DFT results

## bare Cu(100), reaction Hf(NMe2)4 → Hf(NMe2)3* + NMe2* (Hf(NMe2)4 = tetrakis(dimethylamido)hafnium) at a full inhibitor layer of aniline (bound by aniline → C6H6N* + ½ H2; 3.9 per nm²), 1.01 nm² cell
r2SCAN+rVV10 results
remark: not checked against measurements; a higher saddle may lie on the way; a lower path may exist; an unconfirmed saddle; the inhibitors move aside, over an unknown barrier
transition-state energy (relative to the separated reactants): 1.98 eV
activation barrier (from the adsorbed state): 2.78 eV

## methylated amorphous SiO2 (a model of SiOCH), with 2.8 Si-CH3 and 1.4 OH per nm², carrying the product of O-H* + Mo(cht)(CO)3 → O-Mo(CO)3(cht·H)*, reaction Mo(CO)3(cht·H)* + H2 → MoH(CO)3* + cht·H2, 1.45 nm² cell, gas at 10 Pa
transition-state theory on ωB97M-V//r2SCAN+rVV10 results
remark: not checked against measurements; one patch of a glass that a learned potential made; the precursor's own reaction is doubtful; the slab may have a lower form; with estimated vibrations
Arrhenius activation energy of desorption of the gaseous product (250 °C): 0.84 eV
log10 of the rate constant of desorption of the gaseous product in s⁻¹ (250 °C): 11.5

## OH-terminated amorphous HfO2 (6.7 OH nm⁻²), reaction HfCl4 → HfCl3* + Cl* at a full inhibitor layer of dichlorodimethylsilane (bound by SiMe2Cl2 + H* → SiC2H6Cl* + HCl; 3.3 per nm²), less one molecule per cell,, 1.19 nm² cell, gas at 10 Pa
transition-state theory on ωB97M-V//r2SCAN+rVV10 results
remark: not checked against measurements; an unconfirmed saddle; one patch of a glass that a learned potential made; with estimated vibrations
log10 of the rate constant of the reaction from the adsorbed state in s⁻¹ (250 °C): 1.4

## pristine (100) surface of TiN, reaction RuO4 → RuO3* + O* at a full inhibitor layer of diethyl sulfide (bound by Et2S → C2H5S* + C2H5*; 2.2 per nm²), 1.78 nm² cell, gas at 10 Pa
transition-state theory on optB88-vdW//r2SCAN+rVV10 results
remark: not checked against measurements; an unconfirmed saddle; its electronic state is in doubt; other bonds change too; with estimated vibrations
Arrhenius activation energy of the reaction from the adsorbed state (250 °C): 0.12 eV
log10 of the rate constant of the reaction from the adsorbed state in s⁻¹ (250 °C): 12.0